Calculated properties

r2SCAN+rVV10 on rescaled rev-vdW-DF2 geometries run on N diffusion toward the bulk at the Mo(100) surface, nitrogen at 1.3 atoms per nm², moving from its lowest energy minimum at depths up to 2.15 Å to its lowest at depths of 2.15 to 4.3 Å (remark: the same calculation in rev-vdW-DF2 missed its lab check; run without spin, though it may be magnetic) finished: energy barrier for the entire pathway, neglecting zero-point vibrational energy = 1.56 eV
HSE06 ΔSCF on r2SCAN geometries run on In-Ga-O in the amorphous phase (In:Ga at. ratio 1:5), Ga atom (neighbours O at 1.83, 1.97, 1.99, 2.00, 2.08 and 2.26 Å; nearest metal Ga at 2.83 Å; 2.69 Å from the defect) at interstitial H (charge +1; as a hydroxyl; nearest metals Ga at 2.4 Å, Ga at 2.6 Å, Ga at 2.7 Å, In at 2.8 Å and In at 2.9 Å) (remark: not checked against measurements; a learned potential made the glass; without the cell's charged background, about 0.2 eV higher per unit of positive charge) finished: ΔBE(Ga 2p) relative to the Ga mean in the defect-free film = -0.08 eV
GGA-PBEsol run on α-cristobalite SiO2(101) slab bearing 4.9 single silanols (≡Si-OH) per square nanometer of surface, band of the symmetric C-H stretch of CH3 bonded to Si (3 modes per cell) at the reacting site before the step O-SiMe3* + SiH2(NEt2)2 → O-SiH2(NEt2)* + SiMe3(NEt2) (earlier: SiMe3(NMe2) binds at O-H and loses NMe2 as HNMe2), simulation cell of 1.6 nm² finished: mean internuclear distance r of the bonds taking part in the stretch = 1.104 Å
harmonic transition-state theory on optB88-vdW//rev-vdW-DF2 run on the reaction Al(CH3)3Cl* → Al(CH3)3* + Cl* on Al/Cu-terminated η2-CuAl(001) (axes b < c < a) (remark: the same calculation in rev-vdW-DF2 missed its lab check on barriers; the saddle has no imaginary mode on a rigid slab; an earlier saddle may be higher) finished: decadic logarithm of the forward rate coefficient in s⁻¹ at 200 °C = 9.5, decadic logarithm of the forward rate coefficient in s⁻¹ at 300 °C = 9.9, decadic logarithm of the forward rate coefficient in s⁻¹ at 400 °C = 10.1, log10 of the reverse rate constant in s⁻¹ at 300 °C, per site at unit coverages = 8.2
r²SCAN run on AlN [P63mc], Cr on Al's site at the threading screw (c-type) dislocation, Burgers vector [0001], line along [0001], lowest core structure found, one defect per 10.0 Å of line finished: distance between chromium and its closest atom in the bulk, charge 0 = 1.96 Å, Löwdin charge of Cr in the bulk, charge state 0 = 1.32 e, Hirshfeld moment on the Cr atom in the bulk crystal (q = 0) = 2.60 μ_B, bulk defect relaxation volume (q = 0) = 2.9 Å^3
r2SCAN + T-matrix and Boltzmann transport run on 4H-SiC [P63mc], Ca on C's site, 4H polytype, hexagonal (h) C site, charge +2, Ca relaxed off the site, no free-carrier scattering, 1e20 defects/cm³, averaged over directions (remark: this method missed its lab check on dopants that give free carriers; the defect's scattering is probably a little low; may not be converged in the phonon mesh; rough, as its electronic state depends on the k-points) finished: κL (300 K, boundary MFP 20 nm) = 21.8 W/mK, κL (300 K, boundary MFP 100 nm) = 40.9 W/mK, κL (300 K, boundary MFP 1000 nm) = 64.5 W/mK
r2SCAN+rVV10 on r2SCAN geometries run on Pt interstitial in a-Si3N4, total charge -1, EF halfway between the band edges, sample mean over cells with the metal at each cell's lowest-energy site (remark: not checked against measurements; a learned potential made the glass; the guest binds to a flaw of the glass in some cells; charge or spin leaves the guest in some cells; the glass settled further in some cells) finished: E_sol vs. bulk Pt = 1.87 eV, solution energy relative to a free Pt atom = -4.23 eV
binary-encounter-Bethe (BEB) theory on Hartree-Fock orbitals with an ωB97M-V threshold run on gaseous FeCl2(CO)4, name: tetracarbonyldichloroiron (remark: not checked against measurements) finished: total ionization cross section at an incident electron energy of 10 eV = 0.0688 Å², total ionization cross section at an incident electron energy of 12 eV = 0.499 Å², total ionization cross section at an incident electron energy of 15 eV = 2.37 Å², total ionization cross section at an incident electron energy of 20 eV = 5.40 Å², total ionization cross section at an incident electron energy of 30 eV = 11.3 Å²
transition-state theory with Eckart tunneling on r2SCAN-D4//ωB97X-D3(BJ) run on the gas-phase ligand exchange NiH(tmeda)Cl + BH3 → NiH2(tmeda) + BH2Cl, tmeda: tetramethylethylenediamine (remark: not checked against measurements; in ωB97M-V at 300 °C it's limited by the products' separation, so only an upper bound; a ground state's spin is unsure; needs a change of spin, so may be far slower; overstated, as the saddle lies below the reactants; the pair may be trapped as a complex) finished: common logarithm of the limiting high-pressure second-order rate constant in cm³/(molecule·s) at 100 °C via the triplet pathway = -12.8, common logarithm of the limiting high-pressure second-order rate constant in cm³/(molecule·s) at 200 °C via the triplet pathway = -12.2, common logarithm of the limiting high-pressure second-order rate constant in cm³/(molecule·s) at 300 °C via the triplet pathway = -12.1, common logarithm of the limiting high-pressure second-order rate constant in cm³/(molecule·s) at 400 °C via the triplet pathway = -12.0
DD-PBE0 on HSE06 geometries run on monoclinic ZrO2 [P21/c], Au on Zr's site, charge -2, spin 1/2, about C1 symmetry, nucleus: O with 4 Zr at 2.11 to 2.28 Å, 4.49 Å from the atom with the most spin finished: ¹⁷O Fermi contact term = -4.47 MHz, ¹⁷O anisotropic hfi parameter (A∥ − a)/2 = -1.58 MHz, ¹⁷O CQ = -0.72 MHz, Voronoi spin population of the atom = 0.010 electrons
transition-state theory on rev-vdW-DF2 with r2SCAN+rVV10's prefactor run on single gallium adatom on the silicon (100)-(2×1) surface with one hydrogen atom bonded to every dimer atom (remark: the same calculation in r2SCAN+rVV10 missed its lab check on barriers) finished: site-to-site jump frequency per path along the easiest direction at 25 °C = 1.7e+10 s⁻¹, site-to-site jump frequency per path along the easiest direction at 100 °C = 4.3e+10 s⁻¹
HSE06 on r2SCAN geometries run on amorphous In-Ga-Zn oxide (In:Ga:Zn = 5:1:6), O atom (of those within 4 Å) whose 1s level changes most at an O vacancy holding two H (charge 0) (remark: such values missed their lab check; a learned potential made the glass; some sites include a lasting rearrangement of the glass) finished: mean magnitude of the ¹⁷O quadrupolar coupling constant C_Q over 6 sites = 2.40 MHz, 6-site minimum of the magnitude of C_Q = eQV_zz/h for O-17 = 1.51 MHz, maximum magnitude of the ¹⁷O quadrupolar coupling constant C_Q over 6 sites = 3.27 MHz, 1σ scatter of absolute ¹⁷O C_Q values over 6 sites = 0.61 MHz